Computed values

When a neutral lithium monovacancy (V_Li) (site 2 of 3) in At6LaLi3 (C2) (30-atom supercell, elemental reference states) is calculated with DFT-PBEsol, the ΔEf is 2.89 eV.
We ran DFT (LDA) on Ag3Al (C2/m) (remark: doubtful: it includes the strain energy of another functional's geometry) and found that its formation energy per atom is -0.09 eV atom⁻¹.
We ran DFT (LDA) on nitrogen-site selenium (Se_N) (site 5 of 7) in Al4Ga2InN7 (R3m) (1/21 substitution) and found that its calculated largest energy gap near the Fermi level is 0.608 eV and its calculated gap between the highest occupied and lowest unoccupied levels is 0.000 eV.
We ran DFT-r2SCAN on a (110) slab of Ca5In4Zn (P4/mmm) (film thickness 5.3 Å) and found that its separation of the closest pair of atoms is 3.020 Å.
When a neutral copper monovacancy (V_Cu) (site 3 of 3) in Cu6Pt (I4/mmm) (Pt-rich environment, 35 atoms per supercell) is calculated with PET-OMat-S (machine-learned potential), the ΔEf is 1.04 eV.
When Sr4MoAlO8 (Cmmm) is calculated with MGGAC, the electronic DOS in a window of about ±0.4 eV centered on the Fermi energy is 0.110 states/eV per atom and the spin polarization near the Fermi level is 97.33 %.
When Ir4Li3NaSn4Ti4 (P-43m) is calculated with DFT-PBEsol, the νH is 0.298, the isotropic aggregate VP is 5.003 km/s, the aggregate shear-wave velocity VS is 2.681 km/s and the Debye temperature from elastic constants is 357.4 K.
When C4Nb3Ta5 (Cm) is calculated with DFT-r2SCAN, the unit cell dimension a is 11.29 Å, the unit cell dimension b is 3.119 Å and the c-axis length is 10.81 Å.
We ran DFT-HSE06 on Al substituting for Si (next to 2 Ge and 2 Si) in Ge3Si5 (P-4m2) (1 in 20) and found that its calculated largest energy gap near the Fermi level is 0.814 eV and its calculated gap between the highest occupied and lowest unoccupied levels is 0.000 eV.
When rock-salt thulium arsenide (Fm-3m) is calculated with DFT-PBEsol, the magnetization M is 0.80 μB per atom.
We ran OFR2 on a neutral titanium monovacancy (V_Ti) (site 2 of 2) in NbO8Ti3 (Immm) (periodic cell with 36 atoms) and found that its electronic DOS in a window of about ±0.4 eV centered on the Fermi energy is 0.270 states/eV per atom.
We ran DFT-PBEsol on oxygen-site nitrogen (N_O) (2-fold site) in TiO2 (titania) (I4/m) (1/24 substitution) and found that its total spin magnetic moment of the cell is 1 μ_B and its maximum site-projected spin moment is 0.507 μ_B.